## Co6BSiGe in P-6, hexagonal, no spin
mBEEF results
remark: doubtful: it includes the strain energy of another functional's geometry
energy difference ΔE relative to the calculation started from ferromagnetic (FM) order: 176.1 meV per Co atom

## PtCo2W in I-4m2, tetragonal, spins alternating (100) planes
DFT-r2SCAN results
remark: doubtful: it includes the strain energy of another functional's geometry
energy difference ΔE relative to the calculation started from ferromagnetic (FM) order: 112.3 meV per Co atom

## BaPbCo2O6 in P-6m2, no spin
LAK results
remark: doubtful: it includes the strain energy of another functional's geometry
energy difference ΔE relative to the calculation started from ferromagnetic (FM) order: 220.5 meV per Co atom

## Nb2CoAl4 in Cm, spins alternating (010) planes
r2SCAN+rVV10 results
remark: doubtful: it includes the strain energy of another functional's geometry
energy difference ΔE relative to the calculation started from ferromagnetic (FM) order: -9.95 meV per Co atom